Calculated properties

| Formula | System | Method | Remark | Gibbs energy of reaction at 100 °C and 1 bar [kJ/mol] | Gibbs energy of reaction at 200 °C and 1 bar [kJ/mol] | Gibbs energy of reaction at 300 °C and 1 bar [kJ/mol] | Gibbs energy of reaction at 400 °C and 1 bar [kJ/mol] |
|---|---|---|---|---|---|---|---|
| the gas-phase reaction MoCl5 + SiF(OSiH3)3 → MoCl4F + SiCl(OSiH3)3 | second reactant: a molecular model of a fluoride; surface modeled: silica | ωB97M-V//ωB97X-D3(BJ) | not checked against measurements | 30.8 | 30.3 | 30.0 | 29.6 |